amorphous Ta2O5 network, reaction Ta-O + H2 → Ta-H + H-O of one molecule with one Ta-O bond, single reaction site picked for a low TS: breaking bond 1.92 Å, first shell of attacked Ta 5 O, first shell of leaving O 2 Ta, angle at leaving atom 132° by transition-state theory on r²SCAN+rVV10 (remark: not checked against measurements; a learned potential made the glass; the search is unsure in glasses with a metal; reducing the cations instead may be far more favourable; the attacked bond doesn't fully break; no tunnelling or back reaction) => common logarithm of the rate constant in s⁻¹ at T = 400 °C, given a molecule neighboring the bond 6.1, base-10 logarithm of the per-bond reaction rate in s⁻¹ under equilibrium with the gas phase (p = 1 bar, T = 400 °C) -1.8, common logarithm of the rate constant in s⁻¹ at T = 900 °C, given a molecule neighboring the bond 8.7, base-10 logarithm of the per-bond reaction rate in s⁻¹ under equilibrium with the gas phase (p = 1 bar, T = 900 °C) 1.7
amorphous Al2O3 with a surface OH density of 7.2 nm⁻², F atom (in C2F3O2; bonded to C; one of 3 alike) of reacted CF3COOH (split into C2F3O2 (on Al) and H (on O)), coverage 0.90 × 10¹⁴ cm⁻² by r²SCAN ΔSCF on r²SCAN+rVV10 geometries (remark: not checked against measurements; one small patch, and a learned potential made the glass; the surface is metastable, as it has a lower form; other products may be lower) => F 1s binding energy minus that of F bonded to C in gaseous CF3COOH -1.06 eV, initial-state component of the F 1s binding energy shift with respect to F bound to C in gaseous CF3COOH -0.32 eV, final-state relaxation contribution to the F 1s chemical shift from fluorine bonded to carbon in the free CF3COOH molecule -0.74 eV